First-principles data

- HfNi<sub>2</sub>B<sub>2</sub> in I4/mmm, #139: PET-OMat-S (machine-learned potential) (remark: without LO-TO splitting) highest optical phonon frequency at Γ 721 1/cm